Relaxed structures from a DFT study of a Ga vacancy near the interface of SiO2 on GaN(1-100)

They can include metastable forms and reference structures, such as a clean host or a free molecule. Learned potentials proposed many of the starting structures, and made any amorphous part.

A periodic cell (Ga79H4N80O70Si35, charge +3), relaxed in r2SCAN:
268
Lattice="12.7344 0 0 0 10.3688 0 -0.7418 0.9081 25.2844" pbc="T T T"
N 10.896 4.669 0.394
Ga 10.912 2.701 0.566
N 1.413 4.729 0.629
N 4.605 4.808 0.6
Ga 10.942 7.923 0.624
Ga 1.408 8.028 0.582
N 10.87 9.868 0.642
N 1.478 10.009 0.594
Ga 1.421 2.77 0.65
N 7.735 4.591 0.674
Ga 7.763 8.003 0.657
Ga 4.62 2.855 0.774
Ga 4.573 8.048 0.777
N 4.638 9.994 0.821
Ga 7.748 2.683 0.919
N 7.716 9.966 0.895
Ga 12.467 5.413 1.349
Ga 12.534 0.22 1.453
Ga 9.347 5.343 1.515
Ga 3.019 5.464 1.494
N 12.53 2.168 1.563
Ga 6.199 5.403 1.614
N 9.36 7.292 1.619
N 12.567 7.35 1.594
Ga 9.361 0.195 1.703
Ga 3.002 0.264 1.655
N 9.422 2.138 1.72
N 2.994 2.213 1.669
N 2.933 7.395 1.676
N 6.18 7.35 1.659
Ga 6.169 0.252 1.817
N 6.13 2.186 1.824
N 12.503 4.76 3.316
Ga 12.505 2.789 3.381
N 3.006 4.779 3.397
N 9.373 4.765 3.416
Ga 9.355 7.96 3.44
Ga 12.504 8.01 3.399
N 12.536 9.957 3.374
Ga 3.005 2.82 3.473
Ga 9.376 2.812 3.502
N 6.176 4.794 3.457
Ga 2.986 8.024 3.476
Ga 6.21 7.984 3.465
N 9.365 9.916 3.524
N 2.982 9.963 3.492
Ga 6.168 2.848 3.587
N 6.164 9.927 3.608
Ga 1.377 5.52 3.921
Ga 1.367 0.169 4.343
Ga 10.952 5.422 4.326
Ga 4.561 0.248 4.43
Ga 7.784 0.224 4.446
Ga 10.963 0.222 4.369
N 1.369 2.185 4.368
N 4.548 2.177 4.448
N 7.789 2.179 4.449
N 10.979 2.178 4.413
Ga 4.58 5.398 4.43
Ga 7.777 5.403 4.376
N 1.377 7.341 4.429
N 4.557 7.363 4.406
N 7.778 7.355 4.427
N 10.968 7.363 4.399
Ga 4.821 8.063 6.12
Ga 1.386 2.444 6.218
Ga 10.943 2.81 6.231
Ga 4.593 2.894 6.245
N 4.649 4.761 6.185
N 7.796 4.785 6.229
N 10.989 4.778 6.202
Ga 10.923 8.034 6.219
N 1.397 9.893 6.239
N 10.957 9.973 6.228
Ga 7.775 2.833 6.266
Ga 1.339 7.913 6.267
Ga 7.804 8.011 6.256
N 4.564 9.935 6.276
N 7.773 9.958 6.281
N 2.984 2.166 7.14
Ga 6.138 5.397 7.127
Ga 6.186 0.262 7.186
N -0.205 2.185 7.178
N 6.175 2.193 7.17
N 9.375 2.205 7.193
Ga 9.323 5.424 7.174
N 6.176 7.373 7.202
N 9.382 7.373 7.182
Ga 2.989 10.541 7.197
Ga 12.518 10.54 7.194
Ga 9.363 10.62 7.179
N 12.501 7.405 7.251
Ga 12.246 5.544 7.367
N 2.664 6.955 7.572
N 2.514 5.682 7.656
N 2.894 5.031 8.83
Ga 2.943 2.899 8.918
Ga -0.234 2.827 9.029
Ga 9.336 2.846 9.042
Ga 6.164 2.863 8.994
N 6.16 4.819 8.988
N 9.352 4.801 9.011
Ga 9.368 8.039 9.023
Ga 6.16 8.063 9.042
N 2.953 9.945 9.015
N -0.203 10 9.032
N 6.141 10.003 9.001
N 9.356 9.99 9.006
N -0.243 4.796 9.059
Ga -0.197 8.073 9.153
Ga 2.959 8.034 9.27
N 4.524 2.254 9.839
N 1.393 2.232 9.86
Ga 4.605 5.528 9.884
N 7.765 7.383 9.883
Ga 4.552 10.637 9.935
Ga 7.74 10.651 9.909
N 7.733 2.236 9.96
N 10.928 2.221 9.969
Ga 7.755 5.43 9.957
Ga 10.865 5.434 10.049
Ga 1.268 5.535 10.031
N 4.59 7.446 10.046
N 10.944 7.384 9.994
Ga 1.387 10.615 9.985
Ga 10.927 10.632 9.963
N 1.358 7.442 10.182
N 4.526 4.836 11.649
Ga 1.381 2.882 11.679
Ga 4.54 2.878 11.673
Ga 7.773 8.057 11.687
N 4.527 10.005 11.744
N 7.72 10.002 11.695
Ga 7.707 2.86 11.836
Ga 10.934 2.865 11.832
N 1.359 4.841 11.761
N 7.776 4.802 11.803
Ga 10.949 8.026 11.843
N 1.385 9.972 11.796
N 10.944 9.973 11.764
N 10.896 4.811 11.858
Ga 4.587 8.077 11.934
Ga 1.404 8.064 12.159
N 2.955 2.252 12.538
N -0.16 2.171 12.63
N 6.251 7.354 12.643
Ga 9.315 10.607 12.641
N 6.077 2.172 12.709
N 9.325 2.17 12.668
Ga 6.134 5.407 12.66
Ga 2.988 5.45 12.697
N 9.311 7.44 12.692
Ga -0.212 10.576 12.749
Ga 6.137 10.581 12.7
Ga -0.231 5.39 12.831
Ga 2.968 10.653 12.768
Ga 9.314 5.46 12.869
N -0.255 7.335 12.963
N 3.093 7.4 13.146
H 9.343 2.451 13.653
Si 2.901 2.882 14.197
O 5.953 4.437 14.171
O 2.885 4.469 14.175
O 6.074 9.551 14.201
O 9.145 9.799 14.227
H 2.902 10.281 14.234
Si 0.037 2.763 14.288
Si 5.76 2.86 14.336
O -0.185 4.346 14.301
Si 6.365 7.982 14.306
Si 9.206 8.205 14.313
O -0.202 9.618 14.3
O 9.443 5.011 14.611
Si 12.144 8.09 14.587
O 1.516 2.301 14.795
O 4.283 2.364 14.833
O 7.82 7.617 14.934
O 11.643 1.899 15.046
O 5.203 7.081 14.969
Si 3.628 7.494 14.962
O 10.595 7.779 14.986
O 6.72 2.165 15.386
O 3.689 8.936 15.72
O 0.161 7.371 15.801
O 2.839 6.449 15.887
Si 9.353 4.684 16.195
Si 11.351 2.247 16.606
O 10.367 3.494 16.591
O 7.891 4.122 16.555
Si 7.273 2.669 16.827
O 8.239 1.433 17.126
O 9.648 5.864 17.245
O 0.027 2.676 17.25
Si 3.898 9.179 17.338
O 10.763 0.98 17.404
Si 0.099 7.593 17.431
Si 2.782 6.414 17.531
O 0.41 9.173 17.584
O 2.8 10.312 17.698
O 6.257 2.881 18.041
O 1.241 6.586 17.985
O 3.626 7.716 17.997
O 5.3 9.628 18.029
Si 9.344 1.023 18.192
O 3.428 5.09 18.185
O 11.472 7.313 18.227
Si 1.433 10 18.512
Si 10.123 6.523 18.64
Si 0.416 2.503 18.812
O 9.019 9.968 18.797
O 0.802 0.971 19.103
O 1.616 3.485 19.111
O 8.92 7.46 19.162
O 9.387 2.182 19.325
Si 3.097 3.988 19.341
O 4.121 2.751 19.357
Si 5.71 2.522 19.51
Si 5.634 9.826 19.634
O 11.91 2.929 19.733
O 1.81 9.005 19.703
O 6.04 0.998 19.888
O 10.449 5.56 19.925
Si 8.544 8.858 19.853
O 6.936 8.952 20.081
Si 10.577 2.355 20.415
O 4.309 9.519 20.541
O 6.358 3.426 20.701
O 3.163 4.607 20.826
Si 2.91 8.735 20.831
O 3.27 7.179 20.865
O 10.903 0.88 20.965
O 8.168 5.314 21.151
O 5.487 5.843 21.214
O 9.426 9.059 21.221
Si 9.764 5.037 21.301
O 10.065 3.453 21.482
Si 6.684 4.784 21.505
Si 3.884 5.859 21.492
O 12.064 8.934 21.774
Si 10.723 9.868 21.777
O 2.08 9.081 22.172
O 10.358 5.724 22.692
Si 0.59 9.232 22.778
O 6.693 4.669 23.144
O 3.5 5.78 23.085
O 0.323 10.822 23.111
O 10.549 10.364 23.314
O 8.235 11.02 23.819
O 2.646 11.222 23.84
O 8.283 6.61 23.939
O 5.449 11.041 23.885
Si 9.886 6.44 24.059
O 5.652 6.832 24.139
Si 1.111 1.256 24.227
Si 6.912 5.843 24.213
O 0.547 8.378 24.16
Si 9.772 1.004 24.257
O 0.8 2.819 24.349
Si 4.06 6.61 24.326
O 10.132 2.566 24.355
O 10.489 7.876 24.383
H 7.088 8.717 24.439
Si 6.882 1.154 24.523
Si 4.05 1.277 24.475
O 4.093 2.871 24.526
O 3.461 8.072 24.527
O 6.976 2.726 24.648
H 0.708 5.962 24.939

A periodic cell (Ga79H4N80O70Si35, charge +1, net moment 2 μB), relaxed in r2SCAN:
268
Lattice="12.7344 0 0 0 10.3688 0 -0.7418 0.9081 25.2844" pbc="T T T"
N 10.895 4.661 0.41
Ga 10.904 2.688 0.587
N 4.578 4.793 0.631
Ga 1.401 8.001 0.612
N 1.469 9.987 0.613
Ga 1.412 2.748 0.688
N 7.724 4.568 0.691
N 1.404 4.703 0.668
Ga 10.933 7.9 0.661
Ga 7.738 7.979 0.708
N 10.859 9.85 0.654
Ga 4.604 2.835 0.806
Ga 4.558 8.018 0.824
N 4.626 9.969 0.846
Ga 7.734 2.659 0.945
N 7.701 9.946 0.921
Ga 12.477 5.387 1.429
Ga 12.526 0.192 1.493
Ga 9.34 5.322 1.542
N 12.514 2.142 1.572
Ga 2.983 5.432 1.585
Ga 6.183 5.382 1.648
N 9.347 7.272 1.64
N 12.556 7.333 1.607
Ga 2.991 0.233 1.701
Ga 9.351 0.173 1.729
N 9.411 2.117 1.73
N 2.986 2.184 1.69
N 6.161 7.328 1.707
N 2.92 7.37 1.7
N 6.118 2.16 1.842
Ga 6.151 0.224 1.856
N 12.497 4.739 3.334
Ga 12.499 2.773 3.399
N 2.979 4.748 3.45
N 9.362 4.739 3.424
Ga 12.526 7.965 3.437
N 12.533 9.925 3.39
Ga 2.993 2.789 3.506
Ga 9.369 2.787 3.521
N 6.169 4.76 3.472
Ga 9.346 7.934 3.472
Ga 2.959 7.97 3.523
Ga 6.161 7.95 3.545
N 2.965 9.923 3.516
N 9.356 9.892 3.538
Ga 6.148 2.814 3.614
N 6.15 9.898 3.633
Ga 1.351 5.39 4.222
Ga 10.949 5.39 4.344
Ga 1.358 0.178 4.379
Ga 10.963 0.191 4.386
N 10.966 2.149 4.418
N 1.353 2.157 4.367
Ga 4.567 5.38 4.449
Ga 7.769 5.377 4.394
N 7.768 7.326 4.441
N 10.962 7.336 4.406
Ga 4.541 0.177 4.487
Ga 7.772 0.195 4.464
N 4.54 2.125 4.466
N 7.78 2.151 4.456
N 1.364 7.303 4.467
N 4.533 7.335 4.461
Ga 1.353 2.735 6.186
Ga 10.942 2.808 6.235
N 4.702 4.737 6.19
N 7.827 4.76 6.24
N 10.995 4.768 6.209
Ga 10.951 7.996 6.238
N 1.387 9.909 6.241
N 10.961 9.947 6.238
Ga 7.769 2.809 6.275
Ga 4.587 2.878 6.252
Ga 1.379 7.944 6.3
Ga 4.558 7.875 6.315
Ga 7.765 7.985 6.27
N 4.519 9.862 6.316
N 7.764 9.935 6.292
N 2.944 2.216 7.112
Ga 6.177 5.389 7.131
N -0.206 2.185 7.164
N 6.168 2.155 7.17
N 9.371 2.182 7.192
Ga 9.378 5.415 7.164
Ga 12.503 5.448 7.212
N -0.2 7.369 7.239
N 6.171 7.354 7.21
N 9.381 7.365 7.177
Ga -0.2 10.574 7.171
Ga 2.958 10.6 7.175
Ga 6.146 10.577 7.17
Ga 9.363 10.596 7.17
N 2.883 7.141 7.424
N 2.529 5.751 7.589
N 2.916 5.09 8.811
Ga 2.949 2.943 8.881
Ga -0.226 2.843 8.997
Ga 9.345 2.841 9.027
Ga 6.17 2.855 8.978
N -0.211 4.802 9.011
N 6.188 4.807 8.992
N 9.369 4.792 9.006
Ga 6.162 8.049 9.028
Ga 9.376 8.029 9.004
N -0.196 9.997 9.014
N 2.951 9.989 9.006
N 6.143 9.993 9.007
N 9.359 9.982 9.006
Ga -0.182 8.055 9.104
Ga 2.956 8.065 9.192
N 1.401 2.251 9.843
N 4.524 2.265 9.824
Ga 4.601 5.533 9.829
Ga 7.778 5.426 9.937
N 7.775 7.379 9.881
Ga 4.548 10.648 9.912
Ga 7.742 10.646 9.889
Ga 10.941 10.629 9.934
N 7.741 2.231 9.954
N 10.94 2.219 9.954
Ga 10.915 5.434 9.979
Ga 1.32 5.536 9.957
N 10.958 7.386 9.976
N 4.578 7.457 10.027
Ga 1.389 10.634 9.958
N 1.377 7.456 10.151
Ga 1.386 2.905 11.644
Ga 4.543 2.894 11.643
N 4.536 4.852 11.62
N 1.367 4.865 11.725
Ga 7.78 8.062 11.667
N 4.53 10.017 11.733
N 7.725 10.007 11.688
N 10.951 9.98 11.747
Ga 7.715 2.865 11.814
Ga 10.943 2.875 11.797
N 7.789 4.806 11.796
N 10.911 4.823 11.82
Ga 10.957 8.031 11.806
N 1.389 9.988 11.781
Ga 4.587 8.083 11.891
Ga 1.407 8.07 12.087
N 2.958 2.271 12.521
N -0.153 2.183 12.614
Ga 6.139 5.415 12.626
N 6.253 7.366 12.628
Ga 9.324 10.614 12.615
N 6.08 2.183 12.697
N 9.336 2.178 12.651
Ga 2.992 5.464 12.654
N 9.322 7.447 12.676
Ga -0.205 10.584 12.723
Ga 6.138 10.587 12.677
Ga 2.968 10.666 12.743
Ga -0.216 5.402 12.779
Ga 9.335 5.466 12.832
N -0.245 7.351 12.94
N 3.1 7.413 13.129
H 9.358 2.459 13.635
O 2.896 4.494 14.147
Si 2.905 2.907 14.168
O 5.963 4.454 14.153
O 6.084 9.567 14.192
O 9.161 9.807 14.21
H 2.902 10.318 14.216
Si 0.044 2.788 14.257
Si 5.76 2.878 14.311
O -0.184 4.37 14.271
Si 6.371 7.995 14.281
Si 9.216 8.212 14.286
O -0.213 9.638 14.289
O 9.454 5.032 14.595
Si 12.149 8.102 14.553
O 1.521 2.337 14.784
O 4.283 2.391 14.821
Si 3.63 7.505 14.923
O 7.827 7.632 14.917
O 11.657 1.931 15.04
O 5.209 7.106 14.966
O 10.602 7.785 14.972
O 6.709 2.188 15.382
O 3.677 8.943 15.706
O 0.165 7.396 15.783
O 2.848 6.463 15.869
Si 9.361 4.708 16.173
O 7.899 4.145 16.541
Si 11.363 2.278 16.593
O 10.377 3.525 16.592
Si 7.272 2.697 16.81
O 8.241 1.466 17.122
O 9.643 5.88 17.243
O 0.032 2.699 17.257
Si 3.894 9.185 17.316
O 10.768 1.012 17.393
Si 0.098 7.605 17.407
Si 2.784 6.428 17.506
O 0.406 9.184 17.588
O 2.799 10.319 17.69
O 6.265 2.913 18.034
O 1.242 6.599 17.963
O 3.626 7.727 17.988
O 5.294 9.639 18.015
Si 9.35 1.054 18.182
O 3.423 5.106 18.175
O 11.478 7.317 18.217
Si 1.436 10.006 18.51
Si 10.123 6.539 18.634
Si 0.421 2.514 18.815
O 9.02 9.998 18.784
O 0.808 0.98 19.1
O 1.623 3.492 19.116
O 8.925 7.489 19.147
O 9.397 2.205 19.322
Si 3.099 4.015 19.341
O 4.129 2.783 19.356
Si 5.718 2.547 19.502
Si 5.629 9.844 19.619
O 11.921 2.942 19.742
O 1.819 9.012 19.7
Si 8.548 8.886 19.84
O 6.037 1.017 19.864
O 10.441 5.587 19.931
O 6.937 8.975 20.062
Si 10.581 2.373 20.419
O 4.308 9.54 20.533
O 6.369 3.437 20.698
O 3.154 4.637 20.823
Si 2.912 8.751 20.84
O 3.291 7.2 20.88
O 10.904 0.895 20.96
O 8.164 5.327 21.152
O 5.483 5.839 21.236
O 9.428 9.083 21.206
Si 9.762 5.061 21.314
O 10.068 3.474 21.479
Si 6.686 4.785 21.525
Si 3.88 5.873 21.521
O 12.062 8.95 21.778
Si 10.722 9.886 21.785
O 2.07 9.095 22.169
O 10.353 5.739 22.702
Si 0.584 9.241 22.797
O 3.474 5.784 23.101
O 0.318 10.828 23.127
O 6.701 4.645 23.152
O 10.535 10.383 23.31
O 8.217 10.994 23.842
O 8.272 6.579 23.946
O 5.434 11.024 23.906
O 2.637 11.207 23.861
Si 9.877 6.435 24.092
O 5.631 6.785 24.143
Si 6.903 5.815 24.241
O 0.544 8.381 24.168
Si 9.752 0.992 24.285
Si 1.103 1.243 24.266
O 10.099 2.557 24.365
O 0.795 2.807 24.373
Si 4.039 6.592 24.367
O 10.452 7.887 24.387
Si 4.037 1.256 24.512
O 3.471 8.068 24.545
H 7.042 8.685 24.487
Si 6.866 1.13 24.556
O 4.08 2.852 24.55
O 6.96 2.704 24.666
H 0.706 5.942 24.983

A periodic cell (Ga79H4N80O70Si35, charge +4, net moment 1 μB), relaxed in HSE06:
268
Lattice="12.7344 0 0 0 10.3688 0 -0.7418 0.9081 25.2844" pbc="T T T"
N 10.888 4.661 0.4
Ga 10.908 2.696 0.562
Ga 1.413 2.768 0.642
N 1.403 4.728 0.624
N 4.602 4.801 0.602
Ga 10.939 7.921 0.619
Ga 1.401 8.033 0.572
N 10.867 9.865 0.644
N 1.473 10.011 0.595
N 7.733 4.588 0.681
Ga 7.763 8.005 0.652
Ga 4.614 2.85 0.765
Ga 4.569 8.045 0.767
N 4.634 9.989 0.819
Ga 7.747 2.678 0.905
N 7.713 9.966 0.895
Ga 12.456 5.416 1.334
Ga 12.529 0.221 1.445
Ga 9.346 5.344 1.506
Ga 3.01 5.47 1.461
Ga 2.998 0.267 1.64
N 12.527 2.169 1.562
Ga 6.199 5.405 1.591
N 9.357 7.292 1.619
N 12.566 7.35 1.596
Ga 9.359 0.195 1.694
N 9.416 2.137 1.718
N 2.99 2.216 1.666
N 6.175 7.348 1.658
N 2.928 7.396 1.675
Ga 6.166 0.253 1.802
N 6.127 2.187 1.819
N 12.496 4.763 3.314
Ga 12.5 2.791 3.375
N 2.992 4.787 3.394
N 9.368 4.768 3.418
Ga 6.219 7.997 3.45
Ga 9.357 7.965 3.432
Ga 12.496 8.019 3.392
N 12.532 9.963 3.375
Ga 2.993 2.821 3.462
Ga 9.377 2.813 3.495
N 6.173 4.795 3.466
Ga 2.973 8.041 3.462
N 9.364 9.921 3.521
N 2.981 9.974 3.486
Ga 6.175 2.841 3.574
N 6.163 9.935 3.603
Ga 1.359 5.542 3.889
Ga 1.362 0.172 4.334
Ga 4.568 5.444 4.321
Ga 10.949 5.427 4.323
Ga 4.559 0.249 4.412
Ga 7.787 0.227 4.438
Ga 10.96 0.226 4.366
N 1.369 2.189 4.368
N 4.548 2.188 4.441
N 7.787 2.185 4.449
N 10.976 2.184 4.412
Ga 7.785 5.415 4.366
N 1.376 7.351 4.425
N 4.551 7.378 4.405
N 7.775 7.363 4.426
N 10.966 7.367 4.398
N 4.79 4.713 6.099
Ga 4.848 8.099 6.101
Ga 1.372 2.42 6.214
Ga 10.942 2.813 6.23
N 7.783 4.788 6.224
N 10.978 4.783 6.204
Ga 10.922 8.04 6.215
N 1.398 9.902 6.237
N 10.955 9.977 6.226
Ga 4.586 2.788 6.252
Ga 7.784 2.827 6.263
Ga 1.329 7.919 6.257
Ga 7.818 8.024 6.251
N 4.57 9.957 6.269
N 7.774 9.967 6.278
N 2.977 2.178 7.144
Ga 6.197 0.262 7.192
N -0.208 2.187 7.179
N 6.177 2.203 7.173
N 9.373 2.211 7.194
Ga 6.223 5.444 7.184
Ga 9.326 5.426 7.178
N 6.175 7.389 7.201
N 9.382 7.375 7.181
N 12.503 7.409 7.248
Ga 2.986 10.531 7.202
Ga 12.511 10.54 7.199
Ga 9.367 10.624 7.182
Ga 12.211 5.558 7.382
N 2.669 6.937 7.573
N 2.542 5.675 7.666
N 2.914 5.029 8.813
Ga 2.942 2.889 8.939
Ga -0.236 2.828 9.034
Ga 9.338 2.848 9.049
Ga 6.166 2.864 9.01
N 6.157 4.826 8.996
N 9.349 4.805 9.011
Ga 9.369 8.042 9.029
N 2.955 9.947 9.014
N -0.203 10.002 9.031
N 6.142 10.011 9
N 9.357 9.994 9.004
N -0.24 4.799 9.056
Ga 6.162 8.076 9.059
Ga -0.199 8.078 9.159
Ga 2.956 8.036 9.283
N 4.527 2.257 9.844
N 1.39 2.234 9.861
Ga 4.61 5.54 9.911
N 7.765 7.386 9.883
Ga 4.554 10.638 9.944
Ga 7.744 10.655 9.915
N 7.733 2.241 9.96
N 10.928 2.224 9.967
Ga 7.765 5.434 9.979
Ga 1.255 5.541 10.043
N 10.944 7.385 9.993
N 4.591 7.453 10.046
Ga 1.385 10.614 9.991
Ga 10.927 10.634 9.968
Ga 10.863 5.435 10.059
N 1.357 7.442 10.176
Ga 1.379 2.882 11.689
Ga 4.544 2.876 11.69
N 4.528 4.835 11.656
Ga 7.775 8.06 11.695
N 4.53 10.005 11.744
N 7.721 10.003 11.693
Ga 7.707 2.859 11.848
Ga 10.936 2.865 11.839
N 1.362 4.841 11.76
N 7.777 4.801 11.81
N 1.386 9.969 11.794
N 10.946 9.973 11.762
N 10.895 4.812 11.86
Ga 10.951 8.027 11.852
Ga 4.588 8.08 11.948
Ga 1.405 8.066 12.174
N 2.954 2.25 12.536
N -0.161 2.169 12.63
N 6.253 7.352 12.64
Ga 9.318 10.605 12.642
N 6.08 2.17 12.716
N 9.326 2.168 12.664
Ga 2.988 5.448 12.707
Ga 6.135 5.406 12.675
N 9.312 7.44 12.689
Ga 6.14 10.58 12.705
Ga -0.231 5.389 12.837
Ga -0.211 10.576 12.751
Ga 2.968 10.652 12.77
Ga 9.316 5.463 12.881
N -0.253 7.334 12.961
N 3.095 7.398 13.14
H 9.347 2.443 13.649
Si 2.899 2.875 14.199
O 5.944 4.425 14.169
O 2.881 4.457 14.172
O 6.074 9.542 14.192
O 9.137 9.794 14.22
H 2.904 10.268 14.238
Si 0.038 2.759 14.293
Si 5.756 2.854 14.35
O -0.177 4.339 14.293
Si 6.367 7.978 14.305
Si 9.204 8.204 14.312
O -0.196 9.61 14.289
O 9.438 5.021 14.617
Si 12.145 8.09 14.59
O 1.515 2.29 14.787
O 4.279 2.352 14.825
O 7.82 7.615 14.927
O 11.644 1.901 15.045
O 5.204 7.071 14.953
Si 3.635 7.494 14.964
O 10.595 7.784 14.973
O 6.702 2.164 15.409
O 3.707 8.931 15.717
O 0.154 7.373 15.802
O 2.838 6.448 15.874
Si 9.345 4.685 16.199
O 7.882 4.122 16.544
Si 11.344 2.25 16.604
O 10.357 3.492 16.575
Si 7.269 2.675 16.842
O 8.238 1.445 17.135
O 0.013 2.683 17.252
O 9.636 5.854 17.258
Si 3.898 9.169 17.339
O 10.756 0.979 17.387
Si 0.096 7.58 17.435
Si 2.781 6.405 17.519
O 0.406 9.156 17.601
O 2.792 10.296 17.678
O 1.242 6.574 17.97
O 3.623 7.705 17.984
O 5.289 9.619 18.042
O 6.272 2.897 18.065
Si 9.347 1.022 18.189
O 3.427 5.084 18.168
O 11.472 7.29 18.224
Si 1.435 9.992 18.509
Si 10.118 6.519 18.645
Si 0.42 2.499 18.807
O 9.019 9.967 18.786
O 0.806 0.967 19.083
O 1.623 3.476 19.094
O 8.925 7.465 19.165
O 9.411 2.171 19.327
Si 3.096 3.992 19.331
O 4.128 2.765 19.364
Si 5.71 2.525 19.524
Si 5.633 9.827 19.642
O 11.929 2.921 19.745
O 1.829 9.014 19.706
Si 8.546 8.864 19.846
O 6.03 0.999 19.89
O 10.442 5.562 19.933
O 6.941 8.96 20.08
Si 10.592 2.353 20.418
O 4.319 9.52 20.56
O 6.356 3.413 20.726
O 3.148 4.624 20.81
Si 2.918 8.743 20.84
O 3.28 7.191 20.894
O 10.914 0.886 20.986
O 8.166 5.3 21.161
O 5.485 5.83 21.223
O 9.428 9.071 21.212
Si 9.761 5.029 21.301
O 10.074 3.451 21.48
Si 6.683 4.775 21.512
Si 3.883 5.856 21.489
O 12.06 8.932 21.778
Si 10.722 9.869 21.776
O 2.075 9.091 22.173
O 10.344 5.711 22.701
Si 0.587 9.229 22.773
O 3.51 5.761 23.087
O 0.314 10.815 23.12
O 6.699 4.678 23.155
O 10.538 10.348 23.319
O 8.231 11.013 23.827
O 2.639 11.219 23.846
O 5.443 11.029 23.889
O 8.282 6.623 23.967
Si 9.883 6.433 24.061
Si 1.105 1.254 24.223
Si 6.912 5.85 24.216
O 5.649 6.834 24.163
O 0.55 8.378 24.158
Si 9.768 0.996 24.254
Si 4.058 6.598 24.32
O 10.126 2.553 24.363
O 0.799 2.813 24.351
O 10.504 7.853 24.402
H 7.073 8.723 24.428
Si 6.876 1.145 24.518
Si 4.045 1.271 24.468
O 4.09 2.86 24.528
O 3.447 8.048 24.538
O 6.962 2.716 24.643
H 0.694 5.956 24.934
